Simulation summary

| Formula | Method | Boron-hydrogen distance in the activated complex (bond being broken) [Å] | Absolute value of the transition-state imaginary frequency, frozen slab [1/cm] | net adsorbate charge at the transition state from Bader analysis [e] | ΔZPE‡ (forward) [eV] |
|---|---|---|---|---|---|
| the reaction BH2OC(CH3)(CHC(CH3)(O))* → BHOC(CH3)(CHC(CH3)(O))* + H* on Rh(100) | rev-vdW-DF2 | 1.64 | 219 | -0.57 | -0.14 |